## orthorhombic HgMg3Te2Se2 in Cmm2, orthorhombic
MACE-MPA-0 (machine-learned potential) results
VRH shear modulus G: 14.47 GPa
E_VRH: 38.43 GPa
highest Γ-point phonon frequency of the simulation cell: 250.4 cm-1
E_mix (ref. HgMg3Se4 and HgMg3Te4, both P-43m): 9.876 meV atom⁻¹
polycrystalline Poisson's ratio ν (Hill average): 0.328
aggregate compressional wave velocity VP: 3.538 km/s

## Ag2RbPS4 in I-42m
PET-OMat-S (machine-learned potential) results
lowest zone-centre optic mode frequency (negative when imaginary): 19.10 cm-1

## Ti2ZrS3Se3 in P3m1, at 2 GPa
r2SCAN+D3(BJ) results
remark: without LO-TO splitting
highest-frequency Γ mode without LO–TO splitting: 366 cm-1

## trigonal RbPbIrH6 in P3m1, trigonal
PBEsol results
calculated direct band gap: 2.140 eV

## B11 TiAg in P4/nmm, +1.2% shear strain between [100] and [001]
EAM (force field) results
lowest zone-centre optic mode frequency (negative when imaginary): 83.87 cm-1

## HfZrN2O in I4mm, +1% uniaxial strain along [110]
r2SCAN results
E_strained − E_unstrained: 1.251 meV atom⁻¹
stress along the uniaxial loading direction (positive for tension): 2.416 GPa

## triclinic RbCdBiBr3Cl3 in P1, triclinic
PBEsol results
remark: doubtful
harmonic average of the effective mass of holes over crystal directions: 3.748 mₑ

## tetragonal BaScGeF in P4/nmm, tetragonal, +2% biaxial strain in the (110) plane
WC results
V/N: 25.3 Å³/atom